DFT results

Q: What does HSE give for C replacing Al neighboring Hf replacing Al in α-Al2O3 (charge +1, spin 1/2, about C3 symmetry, nucleus: O with 2 Al at 1.77 to 1.80 Å and 1 Hf at 1.99 Å, 2.65 Å from the atom with the most spin, mean of 3 alike) (remark: this charge is never the stable one)?
A: The isotropic ¹⁷O hyperfine coupling a is -6.78 MHz, the axial ¹⁷O hyperfine coupling b (A∥ = a + 2b) is -3.05 MHz, the quadrupole coupling eQVzz/h of ¹⁷O is -2.98 MHz, the field-gradient asymmetry η is 0.49, the net spin on the atom (in its Voronoi cell) is 0.019 electrons and the net s spin on the atom (in its PAW sphere) is 0.001 electrons.

Q: What does LDA give for polar orthorhombic (Pca21) Hf0.25Zr0.75O2 with Y on 12.5% of the cation sites and compensating vacancies on 3.12% of the O sites (0 GPa, one Zr21Hf7Y4O62 quasirandom supercell, spatially uniform +P to −P switching, tetragonal pathway) (remark: not checked against measurements; a more distorted form of the stress-free polar phase is lower)?
A: The switching barrier is 12.1 meV per formula unit, the energy of the reversed state relative to the start, with the dopants left in place is -8.4 meV per formula unit and the spontaneous polarization (half the charge switched along c) is 40.0 μC/cm².

Q: What does r²SCAN molecular dynamics give for the Se recoil in WSe2 (2H phase, W coordination 3, 150 atoms, 0 K, r2SCAN+rVV10 a and c, Miller-Bravais recoil direction [-0.18 -0.82 1 0.12], 50° from the nearest bond, impact parameter 0.8 Å relative to the W atom 4.1 Å ahead) (remark: not checked against measurements)?
A: The threshold displacement energy (for any lasting damage) is 49.1 eV and the threshold displacement energy (for a Frenkel pair, not necessarily of the struck atom) is 49.1 eV.

Q: What does r²SCAN+rVV10 give for a neutral Si atom on Ga's site in clean GaAs(001)-c(4×4)β, strained by −3.0% in its plane (1.20 nm² cell) (remark: this method missed its lab check)?
A: The segregation energy from the ninth atomic layer to the third atomic layer (negative if favourable) is -0.83 eV, the segregation energy from the ninth atomic layer to the fifth atomic layer (negative if favourable) is -0.36 eV and the segregation energy from the ninth atomic layer to the seventh atomic layer (negative if favourable) is -0.18 eV.